When a neutral missing nitrogen atom (v_N) in YZr2N2 (Immm, No. 71) is calculated with r²SCAN with the RPA's correction, the energy of a vacancy of N with the RPA's correction is 4.21 eV.
We ran r²SCAN with the RPA's correction on a neutral missing nitrogen atom (v_N) in AlTi3N4 (Pm-3m, No. 221) and found that its energy of a vacancy of N with the RPA's correction is 2.50 eV.
When a neutral missing nitrogen atom (v_N) in Ti3CuN (Cmcm, No. 63) is calculated with r²SCAN with the RPA's correction, the energy of a vacancy of N with the RPA's correction is 4.40 eV.
We ran r²SCAN with the RPA's correction on a neutral missing nitrogen atom (v_N) in Ca3GaN3 (P63/m, No. 176) and found that its energy of a vacancy of N with the RPA's correction is 1.89 eV.
When a neutral missing nitrogen atom (v_N) in AlTiN2 (P4/mmm, No. 123) is calculated with r²SCAN with the RPA's correction, the energy of a vacancy of N with the RPA's correction is 3.01 eV.